DFT results

Al2Pd3Zn (space group P4/mmm) (on the lattice of Mg2Pd3Zn) was studied in N12, where its density of states N(E) averaged over approximately E_F ± 0.2 eV equals 0.423 states/eV per atom. Within r²SCAN+SOC, MgHfAg4 (space group Cmmm) (at 1.5 GPa) is found to have a density of states N(E) averaged over approximately E_F ± 0.2 eV of 0.376 states/eV per atom. HfRuIrAl (space group F-43m) was studied in r2SCAN, where its enthalpy of formation equals -1.08 eV/atom. Within PBEsol, Ir6HfZr (space group P4/mmm, no. 123) is found to have a stiffness matrix element C33 of 446.9 GPa, a stiffness matrix element C44 of 224.7 GPa, a Voigt-Reuss-Hill Poisson ratio ν_VRH of 0.267, a polycrystalline longitudinal sound velocity of 5.192 km/s, a transverse sound velocity v_t of the polycrystalline aggregate of 2.929 km/s and a Debye temperature (elastic) of 392.0 K. AgNaBr6 (space group R-3, no. 148) was studied in PET-MAD-S 1.6 (machine-learned potential), where its volume per atom equals 29.6 A^3/atom. Zn2Be3SeTe4 (space group R3m, no. 160) was studied in r2SCAN, where its static dielectric constant κ equals 9.0. GaSnAgF6 (space group P312, no. 149) was studied in PBEsol, where its stiffness matrix element C11 equals 92.12 GPa, its stiffness matrix element C12 equals 84.99 GPa, its stiffness matrix element C13 equals 51.47 GPa, its stiffness matrix element C33 equals 61.44 GPa and its stiffness matrix element C44 equals 20.79 GPa. TaMoPt2 (space group Cmmm) was studied in MS-B86bl, where its enthalpy of formation equals -0.55 eV/atom.